r2SCAN molecular dynamics predicts that a recoiling N atom in Si3N4 (β-Si3N4 structure, off the threefold axes, bonded to 3 Si, 182-atom cell at 0 K, kicked about 3° off [0001], 34° from pointing at a bonded neighbour, on a line that passes 0.1 Å from the N atom 2.9 Å ahead) (remark: not checked against measurements) has a displacement threshold energy Ed for creating a stable defect of any kind of 19.7 eV.
rev-vdW-DF2 gives the formation of cyclo[C(C)CCHCHCHCH]* and CH* from cyclo[C(CCH)CCHCHCHCH]* on the Ru(101̄5) facet (remark: not checked against measurements) a reaction energy relative to isolated adsorbed species, without coadsorbate interactions of -0.31 eV.
RPBE + defect scattering theory gives Nb_Al in Nb₃Al (Pm3̄n) (remark: not checked against measurements; the lattice has imaginary phonons in one or more functionals) a residual resistivity per atomic percent in the dilute limit of 17.2 μΩ cm per at.%.
transition-state theory on optB88-vdW//r2SCAN+rVV10 gives the reaction O-[C3H9Si]* + AlEt3 → O-AlEt2* + [C3H9Si]Et (AlEt3 = triethylaluminium) at a full inhibitor layer of (dimethylamino)trimethylsilane (bound by SiMe3(NMe2) + H* → SiC3H9* + C2H7N; 2.8 per nm²) on a-SiO₂ (4.1 OH/nm²) (supercell area 1.45 nm², p_gas = 10 Pa) (remark: not checked against measurements; one patch of a glass that a learned potential made; the slab has a lower form; with estimated vibrations) a log10(net TOF / s⁻¹) at 150 °C, without competing reactions of -16.9, a log10(net TOF / s⁻¹) at 250 °C, without competing reactions of -14.4 and a log10(net TOF / s⁻¹) at 350 °C, without competing reactions of -12.6.
DD-r2SCAN gives Si on N's site in wurtzite GaN (P63mc) (net spin 1 μB at charge +4 and 0 μB at charge +3, in a metastable form at charge +4) (remark: it has rearranged away from the named sites; one charge is never the lowest (negative U); the same atoms are lower as another defect; an unsure charge correction; such values missed their lab check) a vertical transition energy for radiative electron capture, initial charge state +4 of 2.09 eV, a vertical excitation energy from the defect level to the CBM, initial charge state +3 of 3.44 eV, a vertical optical emission energy, defect to valence band, charge +3 before capture of 0.25 eV and a vertical photoionisation energy for hole release from charge state +4 of 1.60 eV.
ωB97M-V//ωB97X-D3(BJ) predicts that the gas-phase dissociation HfCl4(NHMe2)⁺ (in loosely held pieces) → HfCl4 + HNMe2⁺ (remark: not checked against measurements) has a dissociation energy (T = 0 K) of 0.37 eV.
ωB97X-D3(BJ) predicts that gaseous [(MgF2)2]⁺ (doublet, cation of: magnesium difluoride dimer) has a r(Mg-Mg) of 2.604 angstrom and a shortest Mg–F interatomic distance of 1.888 angstrom.
ωB97M-V/SMD//B3LYP-D4 gives Si–N bond rupture upon H₂SO₄ attack on the silicon nitride model compound Si(NH₂)₃-NHSiH₃ in aqueous media (extra explicit H2O: 3, etchant: 1 mol/L, preassociated, mechanism: associative) (remark: this method missed its lab check) a G_rel (TS4, Si-O formation, 25 °C, zero at separated reactants) of -72.5 kJ mol⁻¹, a relative Gibbs energy of intermediate 4 (adduct, 25 °C, separated reactants taken as zero) of -129.5 kJ mol⁻¹, a free energy of intermediate 5 (adduct) at 25 °C with respect to the separated reactants of -74.4 kJ mol⁻¹, a relative Gibbs energy of adduct IM6 at 25 °C (separated reactants = 0) of -91.7 kJ mol⁻¹, a Gibbs energy of the seventh transition state relative to the separated reactants (Si-N breaks, 25 °C) of -74.5 kJ/mol and a Gibbs free energy of the product complex relative to the separated reactants at 25 °C of -119.4 kJ mol⁻¹.
ωB97M-V//r2SCAN+rVV10 gives the reaction Hf* + 4 F* + 4 Sn(acac)2(g) → Hf vacancy + Hf(acac)4(g) + 4 SnF(acac)(g) at a top Hf atom (originally bonded to 5 F and 1 O) on amorphous HfO₂ film surface carrying 6.7 fluorine atoms per nm² (surface unit cell of 1.19 nm²) (remark: r2SCAN+rVV10 missed its lab check on which materials etch; one patch of a glass that a learned potential made; the surface is metastable, as it has a lower form) an overall reaction energy per removed atom of 3.46 eV.
optB88-vdW//r2SCAN+rVV10 gives an inhibitor layer of butylamine (bound by BuNH2 → C4H10N* + ½ H2) on pristine (100) surface of TiN (1.78 nm² surface unit cell) (remark: r2SCAN+rVV10 missed its lab check on layers' densities and losses) a saturation coverage θ_sat (filled until no sites remain or further molecules gain over 0.5 eV less than the first) of 5.6 molecules per nm².
rev-vdW-DF2 predicts that Ta(CH₃)₃Cl₂ adsorbate on Al₃Ta(110), Al-terminated (remark: an adsorbed state has a lower form, perhaps behind a barrier) has an adsorption zero-point energy difference, adsorbed minus free state of -0.01 eV, a net adsorbate charge (Bader partitioning of the electron density) of -0.25 e, a work function change upon adsorption at one adsorbate per 1.4 nm² of -0.14 eV and a highest harmonic vibrational frequency of the adsorbate of 3021 1/cm.
B3LYP-D4/C-PCM gives the second transition state in the aqueous oxidation of the Si-Si bond of SiH2-Si on an edge of a ten-atom cage cut from silicon and capped with H, as on a (100) face (a cluster model of silicon) by HO2⁻ (3 further explicit waters, etchant at 1 mol/L, multistep oxidation; at this point: Si-O forms, Si-Si breaks and O-O breaks) a Si-Si bond distance (bond to the leaving group) of 2.530 angstrom and a magnitude of the imaginary vibrational frequency of 375 1/cm.
r2SCAN with half a core hole predicts that an O atom (neighbours Ga at 1.88 Å (which has 4 O), In at 2.22 Å (6 O), In at 2.28 Å (5 O), In at 2.31 Å (6 O)) in a-InGaZnO₄ (cooling rate 3 K/ps) (defect-free, melt-quenched sample 2, broadened by 1 eV, energy scale aligned to the experimental peak of ZnO) (remark: not checked against measurements; a learned potential made the glass) has an O K-edge absorption intensity at the top of peak 1 of 2 (as a cross section) of 1.14 Mb and an O K-edge absorption cross section at the 2nd of 2 peaks of 1.29 Mb.
HSE06 ΔSCF gives an O atom (bonded to 4 Al at 1.82 to 2.03 Å; 2.8 Å into the amorphous Al2O3 from the interface) in a stack of Al₂O₃-on-In₀.₅Ga₀.₅As heterostructure with (110) substrate orientation (remark: atoms' shifts narrowly missed their lab check; one small model of the interface; the alloy is an ordered stand-in) an EB − ⟨EB⟩ for O 1s (average taken inside the amorphous Al₂O₃) of -0.01 eV.
RPBE//r2SCAN+rVV10 gives the ligand transfer F* + AlCl(CH3)2 → CH3* + AlFCl(CH3), which hands CH3 to a top Sc atom (originally bonded to 5 F) on ScF3(100) at its fivefold site (1.62 nm² cell) (remark: not checked against measurements; the product has a lower form) an energy of reaction between the separated reactants and the separated products of 1.35 eV and a product desorption energy of 1.51 eV.
r2SCAN+rVV10 gives the antipolar Pbca polymorph of ZrO₂ containing 12.5% gallium in its cation sublattice and 6.25% fluorine in its anion sublattice (zero pressure, one Zr₂₈Ga₄O₆₀F₄ SQS) an effective coordination number of F of 2.5 and a mean F bond length of 2.225 angstrom.